First-principles data

cubic InLiRb₂Br₆ (Fm-3m) by HSE06 -> theoretical band gap 2.9 eV
orthorhombic LaSbTe (Pnma) by r²SCAN+rVV10 -> theoretical band gap 0.3 eV
Ag2AlGeSe4 (I-4) by HSE06 -> theoretical band gap 0.0 eV
RbNpSeS (R3m) by HSE06 -> theoretical band gap 1.6 eV
triclinic C₆H₈O₄ (P-1) by HSE06 -> theoretical band gap 4.6 eV
Mg5Nb3N8 (R-3m) by r2SCAN -> theoretical band gap 0.0 eV
CaZnAsI (R-3m) by HSE06 -> theoretical band gap 1.5 eV
monoclinic Sn₂IrSr (P2₁/m) by r2SCAN -> theoretical band gap 0.0 eV